Compound & Functional & Result \\
\hline
Re on Mo's site beside O on S's site in free-standing monolayer 2H-MoS2 & rev-vdW-DF2 & stable charge state at midgap Fermi level 1 e \\
H_Se defect in a free-standing 2H-WSe$_2$ monolayer & HSE06 & stable charge state at midgap Fermi level 0.00 e; stable charge state, max. 1 e; q$_{min}$ (stable charge states) -1 e \\
Ru on W's site beside a vacancy of S in free-standing monolayer 2H-WS2 & dielectric-dependent range-separated hybrid r2SCAN & stable charge state at midgap Fermi level 0.00 e; stable charge state, max. 1 e; q$_{min}$ (stable charge states) -1 e \\